Simulation summary

HISS run on Pb4Se3 [C2/m, monoclinic] finished: density of states within about 0.4 eV of the Fermi level = 0.290 states/eV per atom